First-principles data

formula	space group	functional	remark	result
tetragonal V5Rh4Ir	P4/mmm	r2SCAN	-	plasma frequency 6.00 eV; r.m.s. Fermi speed 4.40 ×10⁵ m/s; λ × ρ0 6.47 ×10⁻¹⁶ Ω m²; minimum plasma energy ħω_p 5.12 eV; maximum plasma energy ħω_p 6.40 eV; ρλ product along the best axis 5.55 ×10⁻¹⁶ Ω m²
tetragonal Ba2Au4AlGe3	P-4m2	r2SCAN	-	plasma frequency 4.60 eV; r.m.s. Fermi speed 6.67 ×10⁵ m/s; λ × ρ0 15.9 ×10⁻¹⁶ Ω m²; minimum plasma energy ħω_p 3.60 eV; maximum plasma energy ħω_p 5.02 eV; ρλ product along the best axis 13.5 ×10⁻¹⁶ Ω m²
Pt6Sn2B	C2/m	r2SCAN	-	unscreened free-carrier plasma energy ħω_p 3.97 eV; smallest eigenvalue of the unscreened plasma frequency tensor 3.06 eV; solar absorptance αs (opaque) 42 %; daylight transmission at 10 nm thickness 19 %; width of the energy range where the principal components of Re ε differ in sign 0.00 eV; absorptive part ε2 of the interband dielectric function averaged from 800 to 2500 nm 36
tetragonal YbClF	P4/nmm	r2SCAN	-	effective mass of electrons in the (001) plane 0.51 m_0; electron effective mass me* along the c direction 0.97 m_0
tetragonal HfCrAl6	P4/mmm	r2SCAN	-	mean Bader basin volume V_Bader of Hf 17.1 Å3; mean Bader basin volume V_Bader of Cr 15.0 Å3; mean Bader basin volume V_Bader of Al 15.8 Å3
tetragonal Nd2Sb	I4/mmm	r2SCAN+rVV10	-	density of states at the Fermi level 0.84 per eV per atom
tetragonal PdAu8	I4/mmm	r2SCAN	metallic, and in good metals electrons carry most of the heat	Pugh's ratio B/G 6.19; longitudinal sound velocity 3.27 km/s; speed of sound (transverse waves) 1.19 km/s; average elastic wave velocity vm 1.35 km/s; Debye temperature θD 156 K; theoretical minimum κL 0.47 W m-1 K-1
V15Mn	Cmmm	r2SCAN	-	saturation magnetisation μ_0M_s 0.074 T; spin polarisation P(EF) -3 %